1. interstitial O near the interface of Al2O3 on cation-terminated In0.5Ga0.5As(001), 3.0 Å into the In0.5Ga0.5As from interface 2, the lower cation-terminated (001) face of In0.5Ga0.5As against Al2O3, bonded to 1 As + 1 Ga at charge 0, bonded to 2 Al + 1 Ga at charge -2: r2SCAN meta-GGA (remark: one site in one model; one charge is only metastable; its depth differs with its charge; the same calculation in HSE06 missed its lab check) thermodynamic charge transition level ε(0/-2) referenced to the In₀.₅Ga₀.₅As valence band maximum 0.60 eV
2. precursor complex for the gas-phase Nb(CH₃)₃Cl₂ + SiCl₂ → Nb(SiCl₃)(CH₃)₃Cl insertion, singlet spin state: ωB97X-D3(BJ) Nb–Cl separation for the bond that undergoes scission in the reaction 2.72 angstrom, MBO(Nb–Cl) for the bond broken during the reaction 0.47, Nb-Si bond distance (bond that forms during the reaction) 3.33 angstrom, Nb-Si MBO (bond formed on reaction) 0.05, Si-Cl bond distance (bond that forms during the reaction) 2.21 angstrom, Si-Cl MBO (bond formed on reaction) 0.84
3. amorphous In-Ga-Zn oxide (In:Ga:Zn = 2:3:1), Ga atom (bonded to 5 O; 3.25 Å from the defect) at interstitial H (charge -1; as H on metal; nearest metals In at 1.9 Å, In at 2.0 Å, Ga at 3.0 Å, Ga at 3.2 Å and In at 3.4 Å): r2SCAN meta-GGA (remark: such values missed their lab check; a learned potential made the glass; the structure isn't a minimum in HSE06; usually not the lowest form at this charge) ⁷¹Ga quadrupole coupling constant (C_Q) -13.4 MHz, ηQ 0.56
4. cubic hafnium carbide (HfC) [Fm3̄m], neutral vacancy on the Hf sublattice, rich limits from the elemental reference phases or the onset of spontaneous vacancy formation, neglecting secondary compound phases: PBEsol on r2SCAN geometries (remark: not checked against measurements; the vacancy reconstructs) formation energy under Hf-rich conditions 8.21 eV, formation energy under C-rich conditions 7.00 eV
5. hexagonal lanthanum oxide [P3̄m1], O interstitial, charge 0, at a 6-fold site of O, Ci but nearly C2h symmetry, atom: the defect's O, with 1 O and 4 La as neighbours: r2SCAN meta-GGA largest principal self-force constant with all other atoms frozen 27.8 eV/Å², intermediate principal value of the onsite force-constant tensor Φii (all other atoms clamped) 7.42 eV/Å², smallest eigenvalue of the on-site force-constant matrix with all other atoms held fixed 4.49 eV/Å²
6. Zn-for-In substitution with H introduced near the bixbyite In₂O₃(001)/amorphous Al₂O₃ heterointerface, 3.9 Å away from interface 1, within the bixbyite In₂O₃: HSE06 hybrid DFT (remark: one site in one model; a metastable level; its depth differs with its charge; this method missed its lab check) EV-referenced ε(+1/0) of bixbyite In₂O₃ 0.15 eV
7. HfO2 [Pca21], Mg on Hf's site next to a vacancy of O, charge -1, spin 1/2, on the O site with 3 Hf at a mean 2.10 Å, about C1 symmetry, nucleus: O with 2 Hf at 2.00 to 2.08 Å and 1 Mg at 2.12 Å, 3.18 Å from the atom with the most spin: HSE06 hybrid DFT (remark: the electron may be partly the host's own) smallest-magnitude principal value of the ¹⁷O hyperfine tensor -20.0 MHz, principal component of A(¹⁷O) with the second-largest magnitude -20.1 MHz, largest-magnitude principal value of the ¹⁷O hyperfine tensor -29.3 MHz, core-polarization contribution to the ¹⁷O isotropic hyperfine coupling constant 2.10 MHz
8. inward hopping of N at the W (110) facet, initial state: most stable surface site, final state: most stable subsurface site down to 2.15 Å, moving atom: the most weakly adsorbed of 6 N per cell (10.5 nm⁻²), others remain adsorbed: RPBE on rescaled rev-vdW-DF2 geometries (remark: not checked against measurements; the saddle leads to a state with another adatom moved) overall activation barrier Ea (not ZPE-corrected) 1.93 eV
9. Si–O bond cleavage in SiF₃-OSn(OH)₃ (tin silicate cluster model) by HF₂⁻ in aqueous solution, with 3 extra explicit water molecules and 1 M etchant, via an associative route: ωB97M-V/SMD//B3LYP-D4 (remark: this method missed its lab check; includes the metal's uptake of water; the metal may hold too few waters; forms with a further bridge, which can be much lower, were left out) ΔEel(separated reactants → reactant complex) -124.6 kJ/mol, E_elec rel. to isolated reactants (TS1, Si-F formation, 2 × H transfer) -110.7 kJ/mol, electronic energy of the first intermediate (adduct) relative to the separated reactants -150.0 kJ/mol, second-step (2 H transfers) transition-state electronic energy relative to the reactants at infinite separation -119.6 kJ/mol, relative electronic energy of the second intermediate (adduct, separated reactants set to zero) -145.7 kJ/mol, TS3 ΔEel vs. isolated reactants (Si-O forming, H transfer) -123.5 kJ/mol
10. O-deficient, Ca-doped monoclinic ZrO₂ (P21/c), 6.25% of cation sites holding Ca and 3.12% of O sites empty for charge neutrality, coherent with the (001) plane of the polar phase at +2% biaxial strain, in its own most stable orientation, one SQS supercell (Zr₃₀Ca₂O₆₂): r2SCAN meta-GGA (remark: not checked against measurements) computed energy band gap (counting any defect levels) 3.89 eV
11. the reactant complex of the gas-phase silylation Ta(CH3)3Cl2 + Si2H6 → Ta(SiH3)(CH3)2Cl2 + SiH3CH3, singlet: ωB97M-V//ωB97X-D3(BJ) (remark: not checked against measurements) relative enthalpy at 298 K (vs. separated reactants) -9.4 kJ/mol
12. monoclinic Al₇BN₈ [Cm], B-site Ba, ordered alloy, at the chemical-potential limit that minimizes the defect formation energy, μ_Ba = -1.12 eV and μ_B = -1.72 eV referenced to the elements: r2SCAN with HSE06 band edges (remark: the host itself is unstable; the chemical potentials are unsure; not converged with the cell's size; not checked against measurements) formation energy (charge -1, Fermi level at VBM) 3.90 eV, formation energy (EF = Eg/2) 1.36 eV
13. second intermediate along the pathway by which HBr breaks the Ga–As bond of Ga(OH)₂(H₂O)-AsH₂ (a cluster representing GaAs) in water, 3 further explicit waters, etchant at 1 mol/L, its parts already together, a path on which the metal first binds the new group; at this point: with the bond whole and a new group other than water on the metal: ωB97M-V/SMD//B3LYP-D4 Ga-As WBO (bond to leaving group) 0.43, partial charge on the leaving arsenic from intrinsic atomic orbital analysis 0.29 e
14. added sulfur atom in amorphous TiSi, in one cell, at the highest saddle of the easiest endless path, with nearby atoms Ti 2.16, Si 2.33, Ti 2.42, Si 2.43, Ti 2.45 Å away, without zero-point energy: RPBE on rescaled r2SCAN geometries (remark: not checked against measurements; a site's energy may be too low, if the glass itself settled; a most stable site has a host atom moved to another place, and a lower one may have been missed; for H in metallic glasses such barriers are mostly above the measured ones; a learned potential made the glass) energy barrier to diffusion E_diff 2.48 eV
15. dissociation of adsorbed Si₂H₆ into SiH₃SiH₂* and H* on Rh(111) bearing 1.3 hexafluoroacetylacetonate per nm², 1.57 nm² cell, hfac: hexafluoroacetylacetonate: harmonic transition-state theory on optB88-vdW//rev-vdW-DF2 (remark: the same calculation in rev-vdW-DF2 missed its lab check on clean surfaces' barriers; no saddle was found on the path; further bonds break past the saddle) log10 kb (s⁻¹ per site, unit coverages) at 300 °C -10.5, log10 of the probability of reaction per impinging gas molecule at 300 °C, provided the layer does not block it -0.2
16. an extra He atom in amorphous Ta36Si14N50, in one cell, at the highest saddle of the easiest endless path, with nearby atoms Si 1.85, N 1.93, N 2.03, Si 2.11, Ta 2.63, Ta 2.69 Å away, without zero-point energy: r2SCAN meta-GGA (remark: not checked against measurements; the glass itself settled at a site, which makes this unsure; a most stable site has a host atom moved to another place, and a lower one may have been missed; for H in metallic glasses such barriers are mostly above the measured ones; a learned potential made the glass) energy barrier to diffusion E_diff 1.90 eV
17. OH- and H-passivated Ge(100)-2×1 (one of each per dimer, OH lining one side of the row and H the other), Cl atom (bonded to Ge of the surface) of reacted BCl3 (split into BCl2HO (with OH from the slab, with no bond to the surface) and Cl (on Ge)), surface coverage 0.78 nm⁻²: HSE06 ΔSCF on r2SCAN+rVV10 geometries (remark: its lab check passed, but had no case like this; other products may be lower) Cl 2p3/2 binding energy (referenced to the vacuum level of the adsorbate-free surface, calibrated to one measured line) 203.29 eV
18. Nb_4/θ-TaN(0001) with 1 ML NH occupying the next N sites, lowest-energy structure found, unreacted with the surface: DFT (PBEsol) (remark: the same calculation in r2SCAN+rVV10 missed its lab check; a larger cell may hold a lower, longer shape; rests on an intact structure that is metastable against reacting with the surface; the program warned about an electronic state; an idealized termination) binding energy per atom relative to free atoms (positive = bound) 5.79 eV
19. clean Cu(111), surface Cu atom (bonded to H and 9 Cu, and to Si of the adsorbate; 0.1 Å above the adsorbate-free surface's top heavy atom; one of 2 alike) beside intact adsorbed (di-sec-butylamino)silane, surface coverage 1.14 nm⁻²: RPBE ΔSCF on r2SCAN+rVV10 geometries (remark: its lab check passed, but had no case like this) BE(Cu 2p3/2) relative to the Fermi edge with single-line experimental calibration 933.32 eV, Cu 2p3/2 core-level shift with respect to the substrate line 0.51 eV
20. the aqueous cleavage of the Si-O bond of Si(OH)3-OH by water (helped by NH4⁺), 3 further explicit waters, etchant at 1 mol/L, associative path: ωB97M-V/C-PCM//B3LYP-D4 (remark: this method missed its lab check) ΔGRC relative to isolated reactants (T = 25 °C) 17.9 kJ/mol, Gibbs energy of the addition intermediate at 25 °C measured from the isolated reactants 101.4 kJ/mol, Gibbs free energy of the product complex relative to the separated reactants at 25 °C 17.8 kJ/mol
21. a single N adatom on Zn(0001): r2SCAN+rVV10 nearest-neighbour distance to Zn at the preferred adsorption site 1.86 angstrom, adatom height at the lowest-energy site, relative to the outermost atom of the clean surface 1.35 angstrom, Bader charge at the preferred adsorption site -1.32 e, abs(ms) of the adatom from Hirshfeld partitioning, lowest-energy adsorption site 0.00 μ_B, ΔE(hcp − fcc) -0.300 eV
22. gallium phosphide (GaP), P-site Se: HSE06 hybrid DFT (remark: a less sure level; may be too deep; this method missed its lab check) transition level ε(+1/0) measured from the VBM 2.20 eV, transition level ε(+1/0) measured down from the CBM 0.06 eV [measured: GaP (zincblende, F-43m): defect level below the conduction band = 0.102 eV (for Se, donor, P site), defect level below the conduction band = 102.7 meV (for Se, donor)]
23. gas-phase dissociative electron attachment e⁻ + YCl3(NCMe) → YCl2(NCMe) + Cl⁻, NCMe: acetonitrile: CCSD(T)//ωB97X-D3(BJ) (remark: not checked against measurements) Eth (thermochemical, 0 K) 1.74 eV
24. GaF₃(011̄2) slab at its fivefold-coordinated site, ligand transfer F* + HCl → Cl* + HF, which hands Cl to a top Ga atom (originally bonded to 5 F), periodic surface cell, 2.01 nm² in area: rev-vdW-DF2//r2SCAN+rVV10 (remark: not checked against measurements) lowest bound-state energy found, referenced to the separated reactants -1.44 eV